Computed values

Task: estimate the a mean-field microkinetic model on RPBE//rev-vdW-DF2 (worse than guessing on published processes) result for thermal atomic layer deposition of Ru on Ru(10-15) from Ru(Me-amd)2(CO)2 and SiH4, with the metal precursor dosed first (doses: 10 Pa for 2 s then 100 Pa for 10 s, with 5 s purges, Me-amd: N,N'-dimethylacetamidinate) (remark: this model missed its lab check; every site acts as a step edge in the model; the precursor already loosens a ligand as it lands; the model has no sink for the precursor's carbon, so any that stays limits growth; saturation is unsure, as dense layers rebuild the surface; no growth of Ru, with solid Ru2Si3 favoured; that may be false, as this functional puts deposition too far uphill).
Answer: net Ru loading per cycle at T = 100 °C 0.060 atoms/nm²

Q: What does a mean-field microkinetic model on optB88-vdW//rev-vdW-DF2 (worse than guessing on published processes) give for thermal RuSi ALD with RuH2(PF3)4 in the first half-cycle and SiH3N(CH3)2 in the second on the Ru/Si-terminated RuSi(110) substrate (CsCl structure type) (doses: 10 Pa for 2 s then 100 Pa for 10 s, with 5 s purges) (remark: this model missed its lab check; growth from the precursor alone may be false; saturation is unsure, as dense layers rebuild the surface; no growth of RuSi, with solid C favoured; that may be false, as this functional puts deposition too far uphill; the precursor alone deposits more if its residues can form a compound)?
A: The net Ru loading per cycle at T = 300 °C is 0.12 atoms/nm², the net Si loading per cycle at T = 300 °C is 0.19 atoms/nm², the net Ru loading per cycle at T = 400 °C is 0.12 atoms/nm² and the net Si loading per cycle at T = 400 °C is 0.18 atoms/nm².